DFT results

When tetragonal P42/nmc HfO2 with C substituting 3.12% of the cations (stress-free, one quasi-random Hf31CO64 cell) is calculated with r²SCAN+rVV10 (remark: the tetragonal cell is distorted, and is tetragonal only on average), the effective coordination number of C is 3.0, the mean bond length of carbon atoms is 1.295 Å, the effective coordination number of Hf is 6.5, the mean bond length of hafnium atoms is 2.126 Å, the effective coordination number of O is 3.2 and the mean bond length of oxygen atoms is 2.087 Å.